First-principles data

Compound	Space group	System	Theory	Remark	Result
SrPtSb	P6̄m2, #187	-	TM	-	ΔH_f -0.9 eV atom⁻¹
NaICl₂	C2/c, #15	+2% biaxial strain in the (001) plane	hybrid DFT (HSE06)	-	maximum first-shell bond length around sodium 3.050 Å; out-of-plane strain ε_⊥ for the (001) orientation -1.544 %
RbK2LaBr6	R3	-1% biaxial strain in the (0001) plane	DFT (r2SCAN)	-	static dielectric constant ε_0 5
PbSi₂Ge	Cm, #8	-	PET-OMAD-S (machine-learned potential)	-	ΔH_f 0.3 eV atom⁻¹
HfRuCoZn	F-43m	-	DFT (r2SCAN)	-	electron-phonon mass enhancement parameter λ 0.446; electronic mean free path at room temperature 4.326 nm
TaNbW₃	I4mm, #107	-	hybrid DFT (HSE06)	-	density of states within about 0.2 eV of the Fermi energy 0.471 states/eV per atom
ordered Mg₀.₅Cd₀.₅S₀.₅Te₀.₅	P3m1, #156	-0.5% uniaxial strain along [0001]	optPBE-vdW	-	lowest zone-center optical phonon frequency (negative if imaginary) 39.37 cm^-1
Sr₂Se₃	I4₁md, #109	on the lattice of Ba2Se3	DFT (r2SCAN)	without LO-TO splitting	top zone-centre optical mode 261 cm^-1
ordered In₁.₅Al₀.₅O₃	P6̄m2, #187	-	hybrid DFT (HSE06)	-	mean atomic volume 12 Å3/atom
Cd₅HgSe₄Te₂	P3m1, #156	-	PET-OMat-S (machine-learned potential)	-	bulk modulus B_0 40 GPa
strontium metatantalate	P4/mmm, #123	-	DFT (r2SCAN)	-	lowest zone-center optical phonon frequency (negative if imaginary) 67.84 cm^-1; lattice thermal conductivity at room temperature, averaged over x, y and z 8.877 W m⁻¹ K⁻¹; κ_lat ⊥ c at room temperature 10.30 W m⁻¹ K⁻¹; κ_ph ∥ c at room temperature 6.027 W m⁻¹ K⁻¹; directionally averaged lattice thermal conductivity at room temperature without isotope scattering 8.885 W m⁻¹ K⁻¹
GaAl₆P₃As₄	C2/m, #12	-	PET-OMat-S (machine-learned potential)	-	lowest zone-center optical phonon frequency (negative if imaginary) 55.87 cm^-1